monoclinic hafnium dioxide, (Ta(Hf)–In(Hf)) defect complex, charge -1, spin 1/2, about C1 symmetry, nucleus: Ta with 7 O at 2.01 to 2.23 Å, part of the defect and with the most spin | HSE06 (remark: transition-metal guests' couplings missed their lab check; the orbital term is left out, and may be large; the isotropic part lacks core polarization; in a test radical the isotropic part was over 25% off the all-electron value) | dipolar hyperfine coupling constant of ¹⁸¹Ta (T in A∥ = a_iso + 2T): 79.4 MHz
m-zirconium oxide, (Ta(Zr)–Hf(Zr)) defect complex, charge 0, spin 1/2, about C1 symmetry, nucleus: Ta with 7 O at 2.01 to 2.24 Å, part of the defect and with the most spin | PBEsol on HSE06 geometries (remark: transition-metal guests' couplings missed their lab check; the orbital term is left out, and may be large; the isotropic part lacks core polarization) | dipolar hyperfine coupling constant of ¹⁸¹Ta (T in A∥ = a_iso + 2T): 58.4 MHz